## acetylacetone (enol) adsorbed on bare β-Si3N4(10-10), coverage 0.76 per nm², intact
r²SCAN+rVV10 results
remark: at best metastable, as a reacted form is lower in r2SCAN+rVV10; a bond of the surface opens
shortest bond from adsorbate C to surface Si: 1.89 Å
shortest bond from adsorbate O to surface Si: 1.64 Å
largest C-O bond length change upon adsorption: 0.138 Å
largest change in C-C bond length on adsorption: 0.136 Å
largest O-H bond length change upon adsorption: -0.071 Å